CsGa5Sb6 (Pnn2) by r2SCAN+rVV10 → density 5.32 g/cm3, energy relative to competing phases 22 meV per atom, crystal binding energy relative to isolated atoms 2.99 eV per atom
ScCoBC (P4/nmm) by GGA-PBEsol → density 5.09 g/cm3, energy relative to competing phases 102 meV per atom, DOS(E_F) 0.61 per eV per atom
CsNa2Sn3Sb3 (P3m1) by r2SCAN+rVV10 → density 4.83 g/cm3, energy relative to competing phases 10 meV per atom, crystal binding energy relative to isolated atoms 2.78 eV per atom
LiCa2NiH6 (Fm-3m) by r²SCAN → density 2.75 g/cm3, crystal binding energy relative to isolated atoms 2.94 eV per atom, DOS(E_F) 0.153 per eV per atom
NaCaHgAlS4 (Pc) by GGA-PBEsol → density 3.97 g/cm3, energy relative to competing phases 82 meV per atom
Co4Ni4Pd (I4/mmm) by r²SCAN → density 9.55 g/cm3, energy relative to competing phases 41 meV per atom, crystal binding energy relative to isolated atoms 4.58 eV per atom, DOS(E_F) 0.79 per eV per atom
HfTi2GeN (Cmcm) by r²SCAN → density 8.38 g/cm3, energy relative to competing phases 33 meV per atom, crystal binding energy relative to isolated atoms 6.11 eV per atom, DOS(E_F) 0.40 per eV per atom
2H-NbS2 by optB86b-vdW → density 4.58 g/cm3, energy relative to competing phases 4 meV per atom, DOS(E_F) 0.92 per eV per atom [observed: density 4.41 g/cm³ (hexagonal)]